First-principles data

- the aqueous reaction HCl + Zn(OH)(SeH)(H2O)2 → ZnCl(OH)(H2O)2 + SeH2, undissociated molecules at 1 mol/L in pure water, no explicit solvent: ωB97M-V/SMD//B3LYP-D4 (remark: checked against only a few measurements) Gibbs energy of reaction at 25 °C -42.9 kJ/mol, electronic energy of reaction -39.7 kJ/mol
- monoclinic HfO2, pair made of a tungsten atom occupying a hafnium lattice site and a scandium atom occupying a hafnium lattice site (W_Hf–Sc_Hf), charge +2, spin 1/2, about C1 symmetry, nucleus: Sc with 7 O at 2.09 to 2.30 Å, part of the defect, 2.18 Å from the atom with the most spin: r2SCAN on HSE06 geometries net spin on the atom (in its Voronoi cell) -0.009 electrons
- bare β-Si3N4(0001), reaction SiH3* → SiH2* + H* (further dissociation; following SiH3(NiPr2) → SiH3* + NiPr2*; the grafted Si is bonded to one N of the surface), simulation cell of area 1.50 nm²: transition-state theory on rev-vdW-DF2//r2SCAN+rVV10 (remark: not checked against measurements) log10 of the rate constant of crossing the barrier in s⁻¹ (100 °C) 7.3, log10 of the rate constant of crossing the barrier in s⁻¹ (200 °C) 8.3, log10 of the rate constant of crossing the barrier in s⁻¹ (300 °C) 8.9, log10 of the rate constant of crossing the barrier in s⁻¹ (400 °C) 9.4
- the first transition state in the aqueous cleavage of the Si-Ge bond of SiH(GeH3)(OH)-GeH3 (a cluster model of SiGe) by HF with H3O⁺, 3 further explicit waters, etchant at 1 mol/L, its parts already together, associative path; at this point: Si-F forms and 2 H transfers: ωB97M-V/SMD//B3LYP-D4 Si-Ge Wiberg bond order (bond to the leaving group) 0.97, intrinsic atomic orbital charge on the central Si 0.67 e, intrinsic atomic orbital charge on the leaving Ge 0.23 e, Si-F Wiberg bond order (forming bond) 0.16
- the reaction Si3H8* → SiH3SiHSiH3* + H* on Co/Si-terminated CoSi(100) precovered with 2.6 acac per nm², 1.56 nm² cell, acac: acetylacetonate: r2SCAN+rVV10//rev-vdW-DF2 (remark: not checked against measurements; an adsorbate has partly split; it may split as it lands; the slab's lower magnetic state isn't used) reaction energy (each species adsorbed separately) -0.09 eV
- initially bare Al(110), then modified (added O: 1.1 per nm²), recoil ejection of Al from the surface, kick along the outward normal to the Al atom, which has 6 Al-Al and 1 Al-O bonds to the surface and lies 0.43 Å below the highest atom, 0.90 nm² cell at 0 K: r2SCAN+rVV10 on r2SCAN geometries (remark: the same calculation in r2SCAN missed its lab check on differences between elements' cohesive energies) frozen-atom removal energy (to take neutral Al far away with every atom frozen) 4.83 eV
- HfC (space group Fm-3m, No. 225), (111) cleavage, separated into stepped faces in a 6.56 Å by 6.56 Å, 60° simulation cell: RPBE on rescaled r2SCAN geometries (remark: not checked against measurements; may be of another magnetic state; may depend on the slab's thickness) relaxed work of separation (both faces together, for the lowest structure found in r2SCAN) 5.63 J/m²
- amorphous In-Ga oxide (In:Ga = 1:2), O atom (bonded to 3 Ga at 1.86 to 1.94 Å), defect-free, quenched sample 6: r2SCAN meta-GGA (remark: such values missed their lab check; a learned potential made the glass) quadrupole coupling C_Q of ¹⁷O 5.93 MHz, field-gradient asymmetry η 0.28
- Cu (space group Fm-3m, No. 225), random substitution of copper by magnesium, defect-to-lattice-site ratio 25.0:100: DFT (PBEsol) (remark: the lattice partly rebuilt itself on relaxing; a cell changed shape, which a film might not allow) typical distance from Mg to the nearest Mg 2.78 Å, typical distance from Mg to the nearest Cu 2.55 Å, typical distance from Cu to the nearest Cu 2.47 Å
- hydrogen-passivated Si0.5Ge0.5(100)-2×1 surface (one H on each dimer atom), Si atom (in SiH3; bonded to 3 H, and to Si of the surface) of the adsorbed product of the step Si-H* + SiH3(NiPr2) → Si-SiH3* + HNiPr2, surface coverage 0.82 nm⁻²: PBEsol ΔSCF on r2SCAN+rVV10 geometries (remark: not checked against measurements; one random arrangement of the alloy; the product may have lower forms) core-level Si 2p3/2 binding-energy shift (relative to Si bonded to 3 H and N in gaseous SiH3(NiPr2)) -1.64 eV
- amorphous In-Ga-Zn oxide (In:Ga:Zn = 4:1:1), Ga atom (bonded to 4 O; 2.78 Å from the defect) at interstitial H (charge -1; as H on metal; nearest metals Zn at 1.7 Å, In at 1.8 Å, Ga at 2.8 Å, In at 3.3 Å and In at 3.4 Å): r2SCAN meta-GGA (remark: such values missed their lab check; a learned potential made the glass; usually not the lowest form at this charge) quadrupole coupling C_Q of ⁷¹Ga 10.8 MHz, field-gradient asymmetry η 0.47
- diamond cubic Si (space group Fd-3m, No. 227), pair made of substitutional sulfur and substitutional platinum (S_Si–Pt_Si), charge 0, spin 1, about C3v symmetry, nucleus: Si with 1 Pt at 2.32 Å and 3 Si at 2.34 to 2.36 Å, 2.32 Å from the atom with the most spin, mean of 3 alike: HSE06 hybrid DFT (remark: the ground state is unsure; sensitive to the k-mesh; rough, as it's sensitive to the k-mesh; the isotropic part lacks core polarization) isotropic ²⁹Si hyperfine coupling a -66.5 MHz, axial ²⁹Si hyperfine coupling b (A∥ = a + 2b) -9.55 MHz